Simulation summary

r2SCAN+rVV10 gives K2PdTe2 [#71] a volumetric mass density of 4.57 g/cm³, a signed distance to the hull of all other phases (positive above) of -33 meV per atom and a cohesive energy of 3.18 eV per atom.
In experiments on KTaO3 (Pm-3m), the band gap is 3.5 eV (perovskite, approximate). r2SCANh predicts that cubic perovskite potassium tantalate has a calculated Eg of 3.4 eV.
r2SCAN predicts that Li2Ni2Ga3 [R3m] has a net magnetic moment μ of 0.0 μB/atom.
r2SCAN+rVV10 predicts that the (230) surface of MgAl2GeAs4 [Pmn21] has a surface energy of 0.8 J m-2.
HSE06 predicts that Ba2BiAlO6 [P21/m] has a calculated Eg^dir of 2.47 eV and a calculated SOC-corrected band gap of 2.46 eV.
r2SCAN predicts that Ti3AsS3 [P63/m] has a calculated Eg of 0.0 eV.
r2SCAN+rVV10 gives Mg2SeS [#166] an average volume per atom of 19 A^3/atom.
r2SCAN+rVV10 gives the (010) surface of Mo2SiS6 [Aem2] a surface energy of 0.1 J m-2.
r2SCAN gives a (105) slab of MgAl4SiAs6 [#122] (remark: may be polar) a surface energy of 0.9 J m-2.
r2SCAN predicts that a (001) slab of BiAl2AsO6 [#2] has an E_vac − E_VBM of 5.1 eV.
r2SCAN+rVV10 gives Mg2SnSiN4 [Pc] a net magnetic moment μ of 0.0 μB/atom.
r2SCAN gives the (001) surface of Cs2BaSrSi2Te6 [C2] (remark: may be polar) a surface energy of 0.6 J m-2.